DFT results

| Formula | Symmetry | Theory | Computed E_g [eV] |
|---|---|---|---|
| rhombohedral ordered Mg0.5Hg0.5S | R3m, #160 | GW (G0W0 from PBEsol) | 1.46 |